First-principles data

- Zn2SnSiAs4 (I-42m): HSE06 calculated widest gap near the Fermi level 0.773 eV, calculated gap between filled and empty levels 0.773 eV